Within rev-vdW-DF2, the band of the rock of CH3 bonded to N (the 3rd highest in wavenumber of 4 such; 2 modes per cell) at the reacting site after the step Hf-O-H* + SiH(NMe2)3 → Hf-O-SiH(NMe2)2* + HNMe2 (earlier: HfCl4 binds at O-H and loses Cl as HCl, then H2O replaces the grafted group's Cl with OH, releasing HCl (three times)) on α-cristobalite SiO₂(101) with a single-silanol density of 4.9 nm⁻² (1.6 nm² cell) (remark: not checked against measurements; the product may have lower forms) is found to have an infrared band strength per cell for out-of-plane polarisation of 0.1 km/mol.